| compound | system | functional | remark | result |
|---|---|---|---|---|
| gaseous LaMeCl2 | name: dichloro(methyl)lanthanum | binary-encounter-Bethe (BEB) theory on G0W0 levels//ωB97X-D3(BJ) | not checked against measurements | maximum total electron-impact ionization cross section 16.7 Å²; incident electron energy at maximum ionization cross section 65 eV |
| gaseous GeI4 | name: germanium tetraiodide | binary-encounter-Bethe (BEB) theory on Hartree-Fock orbitals with an ωB97M-V threshold | this method missed its lab check | maximum total electron-impact ionization cross section 23.7 Å² |